optB86b-vdW gives Y<sub>3</sub>RuZn<sub>3</sub>Ge<sub>2</sub> (P-62m, No. 189) (remark: doubtful: it includes the strain energy of another functional's geometry) a formation energy of -0.6 eV/atom.
GGA-PBEsol predicts that In<sub>4</sub>SnSb<sub>2</sub>Se (I-42m, No. 121) has a formation energy of -0.1 eV/atom.
r²SCAN predicts that TiBi<sub>2</sub>FeO<sub>6</sub> (R3, No. 146) has a formation energy of -1.9 eV/atom.
r²SCAN predicts that Ge<sub>3</sub>NbO<sub>8</sub> (Cmmm, No. 65) has a formation energy of -1.5 eV/atom.